Computed values

crystal & case & method & remark & result \\
\hline
interstitial O at the Σ9 (221)[1-10] symmetric tilt grain boundary in fluorite CoSi2 & 0.79 solute atoms per nm² & RPBE & not checked against measurements & segregation energy from the same sort of site in bulk CoSi2 (negative if bound) (most stable site) -1.25 eV \\
aqueous cleavage of the Si-O bond of Si(CH3)3-OSi(OH)3 (a cluster model of a silylated oxide or low-k film) by two HF & 3 more waters included explicitly, 1 mol dm⁻³ etchant with its components already associated, proceeds directly with no adduct & LC-ωPBE-D3(BJ)/SMD//B3LYP-D4 & this method missed its lab check; the change with temperature is unreliable & log10 of the Eyring rate per bond in s⁻¹ (80 °C, 1 mol/L of preassociated etchant) -2.9 \\